First-principles data

DFT (r2SCAN) gives LaYCu2Ga2 (space group P-3m1) a reflectivity at 450 nm of 41 %, a reflectivity at 550 nm of 45 %, a reflectivity at 633 nm of 54 % and a reflectivity at 650 nm of 56 %.

DFT (r2SCAN) predicts that Hf4C3P (space group R-3m) has a reflectivity at 450 nm of 41 %, a reflectivity at 550 nm of 40 %, a reflectivity at 633 nm of 41 % and a reflectivity at 650 nm of 43 %.

DFT (r2SCAN) gives ZrCu4Al2 (space group P2_1/m) a reflectivity at 450 nm of 50 %, a reflectivity at 550 nm of 53 %, a reflectivity at 633 nm of 55 % and a reflectivity at 650 nm of 55 %.

DFT (r2SCAN) predicts that Ag2Au9Ga4 (space group P-3m1) has a reflectivity at 450 nm of 64 %, a reflectivity at 550 nm of 73 %, a reflectivity at 633 nm of 81 % and a reflectivity at 650 nm of 82 %.

DFT (r2SCAN) gives TiV2Al4 (space group I4/mmm) a reflectivity at 450 nm of 42 %, a reflectivity at 550 nm of 49 %, a reflectivity at 633 nm of 53 % and a reflectivity at 650 nm of 52 %.

DFT (r2SCAN) gives Y4Ni3Rh (space group Pmm2) a reflectivity at 450 nm of 55 %, a reflectivity at 550 nm of 57 %, a reflectivity at 633 nm of 60 % and a reflectivity at 650 nm of 61 %.

DFT (r2SCAN) gives ScNi2Zn (space group I4/mmm) a reflectivity at 450 nm of 52 %, a reflectivity at 550 nm of 47 %, a reflectivity at 633 nm of 54 % and a reflectivity at 650 nm of 55 %.

DFT (r2SCAN) gives Pd2Au3In2 (space group C2/m) a reflectivity at 450 nm of 50 %, a reflectivity at 550 nm of 54 %, a reflectivity at 633 nm of 65 % and a reflectivity at 650 nm of 68 %.

DFT (r2SCAN) predicts that Zr5Si3P (space group P6_3/mcm) has a reflectivity at 450 nm of 48 %, a reflectivity at 550 nm of 53 %, a reflectivity at 633 nm of 51 % and a reflectivity at 650 nm of 51 %.

DFT (r2SCAN) predicts that Sc3Pd2CuAl3 (space group P-62m) has a reflectivity at 450 nm of 54 %, a reflectivity at 550 nm of 59 %, a reflectivity at 633 nm of 60 % and a reflectivity at 650 nm of 59 %.

DFT (r2SCAN) predicts that LaCuP2 (space group P4/nmm) has a reflectivity at 450 nm of 40 %, a reflectivity at 550 nm of 37 %, a reflectivity at 633 nm of 37 % and a reflectivity at 650 nm of 37 %.

DFT (r2SCAN) gives SrAu6Al3 (space group P1) a reflectivity at 450 nm of 61 %, a reflectivity at 550 nm of 65 %, a reflectivity at 633 nm of 66 % and a reflectivity at 650 nm of 66 %.

DFT (r2SCAN) gives MgTiPd4Zn2 (space group P4/mmm) a reflectivity at 450 nm of 49 %, a reflectivity at 550 nm of 59 %, a reflectivity at 633 nm of 53 % and a reflectivity at 650 nm of 53 %.

DFT (r2SCAN) gives LaNiC (space group P4_2/mmc) a reflectivity at 450 nm of 42 %, a reflectivity at 550 nm of 45 %, a reflectivity at 633 nm of 42 % and a reflectivity at 650 nm of 42 %.

DFT (r2SCAN) gives BaNi2Ge (space group R-3m) a reflectivity at 450 nm of 45 %, a reflectivity at 550 nm of 47 %, a reflectivity at 633 nm of 50 % and a reflectivity at 650 nm of 51 %.

DFT (r2SCAN) predicts that manganese aluminum (space group I4_1/amd) has a reflectivity at 450 nm of 49 %, a reflectivity at 550 nm of 51 %, a reflectivity at 633 nm of 55 % and a reflectivity at 650 nm of 56 %.

DFT (r2SCAN) predicts that YbRu2P2 (space group I4/mmm) has a reflectivity at 450 nm of 44 %, a reflectivity at 550 nm of 44 %, a reflectivity at 633 nm of 46 % and a reflectivity at 650 nm of 44 %.

DFT (r2SCAN) predicts that Ca2PdSi3 (space group Fmmm) has a reflectivity at 450 nm of 38 %, a reflectivity at 550 nm of 40 %, a reflectivity at 633 nm of 40 % and a reflectivity at 650 nm of 40 %.

DFT (r2SCAN) predicts that Ca2Zn2In3 (space group Cmcm) has a reflectivity at 450 nm of 65 %, a reflectivity at 550 nm of 61 %, a reflectivity at 633 nm of 57 % and a reflectivity at 650 nm of 57 %.

DFT (r2SCAN) gives Y5Rh2Ir (space group Pbam) a reflectivity at 450 nm of 51 %, a reflectivity at 550 nm of 48 %, a reflectivity at 633 nm of 48 % and a reflectivity at 650 nm of 50 %.

DFT (r2SCAN) gives La3Pt2Ag2Ge4 (space group Immm) a reflectivity at 450 nm of 43 %, a reflectivity at 550 nm of 41 %, a reflectivity at 633 nm of 44 % and a reflectivity at 650 nm of 44 %.

DFT (r2SCAN) predicts that Zr2Zn3Al (space group Pmm2) has a reflectivity at 450 nm of 41 %, a reflectivity at 550 nm of 48 %, a reflectivity at 633 nm of 49 % and a reflectivity at 650 nm of 50 %.

DFT (r2SCAN) predicts that LaPt2CuZn (space group I-4m2) has a reflectivity at 450 nm of 48 %, a reflectivity at 550 nm of 45 %, a reflectivity at 633 nm of 48 % and a reflectivity at 650 nm of 50 %.

DFT (r2SCAN) predicts that CaLaPd5Si2 (space group P4/mmm) has a reflectivity at 450 nm of 59 %, a reflectivity at 550 nm of 52 %, a reflectivity at 633 nm of 57 % and a reflectivity at 650 nm of 57 %.